Computed values

SevenNet-l3i5 (machine-learned potential) run on YScIn2AlN5 (Imm2) (remark: doubtful: the cell and its end members may not have kept one structure) finished: energy of mixing from Sc2In2AlN5 and Y2In2AlN5 in the Imm2 structure = 1.970 meV/atom